We ran PBE on Sc3Al2GaN6 (R3) and found that its frequency of the lowest Γ-point optical mode (negative values denote imaginary frequencies) is 131.4 cm⁻¹, its average electronic part of the relative permittivity is 6.093, its directionally averaged long-wavelength refractive index is 2.469 and its birefringence n_∥ − n_⊥ relative to the optic axis is -0.015.
We ran AM05 on Al3InP4 (Amm2) (Imm2 site ordering) (remark: doubtful: it includes the strain energy of another functional's geometry) and found that its enthalpy of formation is -0.44 eV per atom.
When Cu4Ti3Al (Im-3m) is calculated with PBEsol, the density of states within about 0.2 eV of the Fermi energy is 0.874 states/eV per atom.
We ran PBEsol on PbVO3 (P4mm) (ferromagnetic (100) sheets with alternating magnetization) and found that its maximum local spin moment is 0.622 μB and its energy relative to the solution obtained from ferromagnetic initial spins is -0.15 meV per V atom.
When Sr2SbTaO6 (I4/m) is calculated with SevenNet-0 (machine-learned potential) (remark: without LO-TO splitting), the highest-frequency Γ mode without LO–TO splitting is 719 cm⁻¹.
We ran PBE+D3(BJ) on In3GaSe4 (P3m1) (biaxial ε_∥ = -2%, (0001) plane) and found that its lattice strain perpendicular to the (0001) planes is 1.175 %.
We ran PBE on WTeO6 (R-3) (biaxial ε_∥ = +2%, (0001) plane) and found that its cell length a is 5.275 Å, its c lattice constant is 13.13 Å, its mass per unit volume is 6.416 g/cc, its mean nearest-neighbor separation is 1.920 Å, its shortest W–neighbor distance in the first coordination shell is 1.919 Å and its longest W–neighbour distance in the first coordination sphere is 1.919 Å.
When PdPt2Co3O6 (C2/m) is calculated with r²SCAN+rVV10, the mean atomic volume is 10.2 Å³/atom.
We ran non-SCC DFTB (tight binding) on SiO2 (P6_222) (biaxial ε_∥ = -3%, (11-20) plane) and found that its ΔE vs. the undeformed cell is 15.62 meV atom⁻¹ and its average of the two in-plane principal stresses (tension taken as positive) is -6.338 GPa.
We ran r²SCAN+D3(BJ) on Mg3Au (P6_3/mmc) ((0001) biaxial strain, ε_∥ = +1.6%, ε_⊥ = 0) and found that its density of states within about 0.2 eV of the Fermi energy is 0.299 states/eV per atom.
When InGaO3 (R3c) (biaxial ε_∥ = +0.8%, (11-20) plane) is calculated with PET-MAD-S 1.6 (machine-learned potential), the ΔE vs. the undeformed cell is 1.350 meV atom⁻¹ and the average of the two in-plane principal stresses (tension taken as positive) is 2.381 GPa.
We ran PBE on Cu3Au-type Pt3Mn and found that its bulk modulus B is 217 GPa.
When Mg4As2Te (P-6m2) is calculated with HSE06+D3(BJ)-ATM, the calculated energy band gap is 1.48 eV.
When Fe2Pt3Ni (P2/m) (shear strain of +3% between the [001] and [010] directions) is calculated with PBE, the mean nearest-neighbor separation is 2.636 Å, the shortest Ni–neighbor distance in the first coordination shell is 2.656 Å and the longest Ni–neighbour distance in the first coordination sphere is 2.727 Å.
We ran PBE on BaSrTi2O6 (Amm2) (shear strain of +1.2% between the [010] and [001] directions) (remark: doubtful) and found that its hole eff. mass (directional harmonic avg.) is 1.253 m_0.
We ran r2SCAN on K (Fm-3m) (remark: doubtful: it includes the strain energy of another functional's geometry) and found that its structural energy difference ΔE relative to the bcc phase is -0.79 meV atom⁻¹.
When RuPtS4 (Cmmm) is calculated with PBEsol, the enthalpy of formation is -0.22 eV per atom.
When SiGeP2O (P2_1) ((010) biaxial strain, ε_∥ = +1.5%, ε_⊥ = 0) is calculated with PBEsol, the conduction-band effective mass is 0.40 m_0.
We ran r²SCAN+D3(BJ) on greenockite (CdS) and found that its bulk modulus B is 63 GPa. Experiment gives CdS (P63mc) a bulk modulus of 62.7 GPa (greenockite, single crystal, 298 K, adiabatic).
We ran PET-OMat-S (machine-learned potential) on an atomically thin sheet of HfSSe (remark: without LO-TO splitting) and found that its highest-frequency Γ mode without LO–TO splitting is 299 cm⁻¹.
We ran r2SCAN on HfSiO4 (Fmmm) (uniaxial strain ε = -1.6% along [010]) and found that its conduction-band effective mass is 0.75 m_0.
We ran MACE-MPA-0 (machine-learned potential) on Hf2NbNiSi4 (Pm) and found that its bulk modulus B is 164 GPa.
We ran SevenNet-l3i5 (machine-learned potential) on ZnSiS3 (Cc) (uniaxial strain ε = +1.5% along [001]) and found that its ΔE vs. the undeformed cell is 0.974 meV atom⁻¹ and its longitudinal stress in uniaxial tension (+) or compression (−) is 0.963 GPa.
When ZrGe2SiO8 (Cmmm) (biaxial ε_∥ = +0.8%, (001) plane) is calculated with rigid-ion Morse (force field), the ΔE vs. the undeformed cell is 2.013 meV atom⁻¹ and the average of the two in-plane principal stresses (tension taken as positive) is 3.977 GPa.
We ran RPBE on GaBAsSb (R3m) (at 1 GPa) and found that its density of states within about 0.2 eV of the Fermi energy is 0.373 states/eV per atom.
When Al3P2As (Imm2) (-2.25% uniaxial strain along [001]) is calculated with PET-OMat-S (machine-learned potential), the mean atomic volume is 21.5 Å³/atom.
When CuIn2SnO6 (P-6m2) (biaxial ε_∥ = -1%, (0001) plane) is calculated with PBEsol, the density of states within about 0.2 eV of the Fermi energy is 0.265 states/eV per atom, the spin polarization around the Fermi energy is 63.03 %, the maximum local spin moment is 0.552 μB, the ΔE vs. the undeformed cell is 2.182 meV atom⁻¹ and the average of the two in-plane principal stresses (tension taken as positive) is -2.471 GPa.
When HfZrN (Pm) (biaxial ε_∥ = +1.5%, (001) plane) is calculated with r2SCAN, the cell length a is 5.555 Å, the cell parameter along the b axis is 3.310 Å, the c lattice constant is 10.41 Å, the mass per unit volume is 9.850 g/cc, the mean nearest-neighbor separation is 2.255 Å and the shortest Hf–neighbor distance in the first coordination shell is 2.236 Å.
We ran rSCAN on Ba3ZrTi2O9 (Pmm2) and found that its calculated energy band gap is 2.65 eV.
We ran PBE on Ba4Zr3PbO12 (Im-3m) and found that its enthalpy of formation is -2.89 eV per atom.
We ran PET-OMat-S (machine-learned potential) on hcp Ru (P6_3/mmc) and found that its bulk modulus B is 295 GPa. Experimentally, it has a bulk modulus of 320.8 GPa (300 K).
When SiSnO4 (Pmn2_1) is calculated with PBE, the mass per unit volume is 5.700 g/cc, the mean nearest-neighbor separation is 1.875 Å, the cell length a is 2.987 Å, the cell parameter along the b axis is 9.188 Å, the c lattice constant is 4.475 Å and the average Si-site bond length (6 nearest neighbors) is 1.855 Å.